Computed values

Be2Sn2P3As [C2]; PBEsol; GH 48.96 GPa; VRH-averaged elastic modulus E 120.7 GPa; Poisson's ratio (Hill) 0.233; aggregate compressional wave velocity VP 5.668 km/s; transverse elastic wave velocity in the polycrystal 3.345 km/s
MgPb4S4Se [R3m, no. 160]; PET-OMAD-S (machine-learned potential); GH 27.68 GPa; VRH-averaged elastic modulus E 71.20 GPa; second-order elastic constant C11 85.12 GPa; second-order elastic constant C12 33.79 GPa; second-order elastic constant C13 44.10 GPa; second-order elastic constant C33 86.28 GPa
HfTiZr4Sn4 [P4/m]; PET-OMat-S (machine-learned potential); GH 59.45 GPa; VRH-averaged elastic modulus E 150.3 GPa; second-order elastic constant C11 179.1 GPa; second-order elastic constant C12 77.13 GPa; second-order elastic constant C13 73.39 GPa; second-order elastic constant C33 152.2 GPa
Ca3SeO6 [R-3]; MACE-MPA-0 (machine-learned potential); GH 53.51 GPa; VRH-averaged elastic modulus E 138.9 GPa; second-order elastic constant C11 198.1 GPa; second-order elastic constant C12 75.91 GPa; second-order elastic constant C13 64.54 GPa; second-order elastic constant C33 222.7 GPa